DFT results

SrMgPd [Pnma] was studied in r2SCAN meta-GGA, where its length of lattice vector a equals 7.597 Å, its b equals 4.500 Å, its length of lattice vector c equals 8.754 Å, its D_calc equals 4.847 g/cm³, its mean nearest-neighbor separation equals 2.905 Å and its shortest interatomic distance d_min equals 2.750 Å.
Within r2SCAN meta-GGA, a (100) thin film of RuRh4Pt4 intermetallic (thickness: approx. 8 Å, indexing: ordered cell, substitution: Co for outermost Pt) is found to have a magnetic moment per atom of 0.79 μB per atom.
BaSr2Fe2PbO9 [P-3m1, No. 164] was studied in DFT (PBEsol), where its magnetic moment per atom equals 0.48 μB per atom.
Within DFT (PBEsol), silicon incorporated on the carbon sublattice (next to 6 Ti) in zirconium tungsten titanium carbide Zr2WTi2C5 [R-3m, No. 166] (substitution level 1/20) is found to have a density of electronic states g(E) within roughly 0.4 eV on either side of the Fermi level of 0.272 states/eV per atom.
The (100) surface of CaMnIrGe2 [I-4m2] (4.0 Å film) was studied in rVV10 (remark: doubtful: it includes the strain energy of another functional's geometry), where its E_surf equals 1.28 J/m².
A neutral native oxygen interstitial in cadmium(II) oxide [P63mc, No. 186] (32-site supercell, μ_O at the O-rich limit) was studied in HSE06 hybrid DFT (remark: doubtful: it includes the strain energy of another functional's geometry), where its energy of formation equals 1.67 eV.
Zn substituting for Al in V7Al [R-3m] (1 in 4) was studied in PET-MAD-S 1.6 (machine-learned potential), where its substitution energy equals 0.70 eV.
Within r2SCAN+D3(BJ), a 2D form of magnesium gallium telluride MgGa2Te4 [R-3m, No. 166] (thickness of 2 layers) is found to have an ionization energy of 4.65 eV.
The (101) facet of Au2SiTe4 [I-42m, No. 121] (film 15.6 angstroms in thickness) was studied in r2SCAN meta-GGA, where its E_vac − EF equals 5.11 eV.
Within r2SCAN meta-GGA, the (001) facet of tantalum dioxide [P21/c, No. 14] (film 10.1 angstroms in thickness) is found to have an E_surf of 1.05 J/m².
Within BEEF-vdW, a neutral oxygen vacancy in a sheet of vanadium(V) oxyfluoride (40 atoms per supercell) is found to have a total spin moment per cell of 2 μB.
The (100) facet of Mg3Ru intermetallic [I4/mmm, No. 139] (film 4.1 angstroms in thickness) was studied in r2SCAN meta-GGA, where its E_vac − EF equals 3.24 eV.
Antimony incorporated on the germanium sublattice in YMnGeO5 [P-1, No. 2] (substitution level 1/4) was studied in HSE06 hybrid DFT, where its length of lattice vector a equals 5.512 Å, its b equals 5.750 Å, its length of lattice vector c equals 7.021 Å, its mean distance between the dopant and its 4 nearest neighbours equals 1.927 Å and its atomic volume change ΔΩ/Ω0 equals 2.775 %.
Within PET-OMat-S (machine-learned potential), hafnium incorporated on the titanium sublattice in NiAs-type titanium monoselenide (substitution level 1/18) is found to have a substitution energy of 0.22 eV.
The (110) facet of Heusler MnRu2Ga (film 8.4 angstroms in thickness) was studied in SOGGA (remark: not the ground state), where its E_vac − EF equals 4.61 eV.
Li substituting for Hg in CdHgZn2Te4 [Amm2] (1 in 4) was studied in DFT (PBEsol), where its calculated largest eigenvalue gap in the neighborhood of the Fermi level equals 0.714 eV and its calculated energy of the lowest unoccupied state relative to the highest occupied state equals 0.000 eV.
Within r2SCAN meta-GGA, InGa3P2Sb2 [C2, No. 5] is found to have a mean separation ⟨d⟩ between gallium and its 4 closest neighbors of 2.519 Å.
A neutral In vacancy (site 2 of 2) in InGaAs2 [R3] (32-atom cell, from the pure elements) was studied in r2SCAN+rVV10, where its energy of formation equals 2.42 eV.
A neutral lanthanum vacancy in La2PtAl3 intermetallic [R-3m, No. 166] (24-atom supercell, referenced to the pure elements) was studied in rMS-RPBEl (remark: doubtful: it includes the strain energy of another functional's geometry), where its energy of formation equals 2.42 eV.
Within r2SCAN meta-GGA, the lead cadmium tin sulfide Pb3CdSnS5 [R3m, No. 160] is found to have an E_form of -0.62 eV/atom.
Within HSE06 hybrid DFT, a neutral yttrium vacancy in YMnCo4 intermetallic [F-43m, No. 216] (24-atom supercell, referenced to the pure elements) (remark: doubtful: it includes the strain energy of another functional's geometry) is found to have an energy of formation of 1.97 eV.
A neutral gallium vacancy in radium gallium arsenide RaGaAs [P3m1, No. 156] (27-atom supercell, referenced to the pure elements) was studied in r2SCAN+SOC (remark: doubtful: it includes the strain energy of another functional's geometry), where its energy of formation equals 0.04 eV.
NpCuPO [P4/nmm, No. 129] was studied in HISS, where its calculated bandgap energy equals 0.00 eV.
Within HSE06 hybrid DFT, the (001) facet of titanium vanadium silicide TiV2Si6 [C222, No. 21] (film 12.8 angstroms in thickness) is found to have an E_vac − EF of 4.25 eV.